compound; symmetry; case; method; result; lab value
LiW6CCl18; P1, #1; -; hybrid DFT (HSE06); calculated E_gap 1.04 eV; -
Pu2Pt2Sn; P4/mbm, #127; Mössbauer signal from 119Sn nuclei; DFT (r2SCAN); "Sn isomer shift δ (vs. CaSnO3 or SnO2) 1.99 mm/s; EFG asymmetry parameter η at the Sn site 0.00"; -
RbK3In2Br6; C2/m; -; r²SCAN+rVV10; mean atomic volume 36.0 A^3/atom; -
Cu2Cd Laves phase; P63/mmc; -; DFT (r2SCAN); "average Bader volume per Cu atom 13.0 Å3; average Bader volume per Cd atom 16.9 Å3"; -
Nb3VMo4; Pmmm; -; DFT (r2SCAN); mean atomic volume 16.1 A^3/atom; -
TiPt5Sb; P4/mmm, #123; -; DFT (r2SCAN); "abs(CQ) for Sb 57.1 MHz; max. NQR freq. (Sb) 17.1 MHz"; -
Nb14WMn; P4/mmm, #123; -; DFT (r2SCAN); "Nb 4d contribution to N(EF) in states per eV per Nb atom 0.90; W 5d contribution to N(EF) in states per eV per W atom 0.65; Mn 3d contribution to N(EF) in states per eV per Mn atom 0.94"; -
Ba2PdGa2; C2/m, #12; -; DFT (r2SCAN); "CIELAB lightness L* 77; a* 0.00; colour coordinate b* 8; C* (CIELAB color) 8"; -
CuAu-ordered copper aluminium diselenide; -; -; r²SCAN+rVV10 shifted to the HSE06 gap; "real part of the refractive index at 589 nm with the electric field perpendicular to c 2.71; refractive index along the c axis at 589 nm 2.62"; CuAlSe2 (I-42d): refractive index = 2.7797 (at 500 nm, in the basal plane), refractive index = 2.4734 (at 2000 nm, along c)
Y3Ag3In8; Immm, #71; -; DFT (r2SCAN); "Re εr at 633 nm wavelength -2.8; imaginary part of the relative permittivity at 633 nm 28"; -
Y2PdCu4Ga3; P-4m2, #115; -; DFT (r2SCAN); "Y 4d PDOS per atom integrated over occupied states 2.0; centroid of the occupied Y 4d PDOS (EF = 0) -2.42 eV; Pd 4d PDOS per atom integrated over occupied states 9.4; centroid of the occupied Pd 4d PDOS (EF = 0) -3.21 eV; Cu 3d PDOS per atom integrated over occupied states 9.7; centroid of the occupied Cu 3d PDOS (EF = 0) -3.34 eV"; -
CuPH2Se4; P1, #1; -; r²SCAN+SOC; r2SCAN band gap with spin-orbit coupling 1.44 eV; -